DFT results

| crystal | case | functional | remark | isotropic hyperfine interaction with the ²⁹Si nucleus [MHz] | silicon-29 dipolar hyperfine coupling constant (A∥ − A<sub>iso</sub>)/2 [MHz] |
|---|---|---|---|---|---|
| silicon (Si) | point defect W<sub>i</sub>, charge +1, spin 1/2, about C3v symmetry, nucleus: Si with 4 Si at 2.35 to 2.37 Å, 5.93 Å from the atom with the most spin, mean of 3 alike | PBEsol on HSE06 geometries | sensitive to the k-mesh; the isotropic part lacks core polarization | -5.50 | -1.18 |